Calculations on the band of the O-H stretch of OH bonded to Hf and Si (one mode per cell) at the reacting site before the step O-Hf(OMe)3* + H2O → O-Hf(OH)(OMe)2* + MeOH (earlier: Hf(OMe)4 monomer binds at O-H and loses OMe as MeOH) on hydroxylated (101) face of α-cristobalite SiO2 with 4.9 OH nm⁻² present as single silanols (1.6 nm² cell) with r²SCAN+rVV10 (remark: not checked against measurements) yield an IR band intensity per simulation cell (electric field along the surface normal) of 14 km/mol.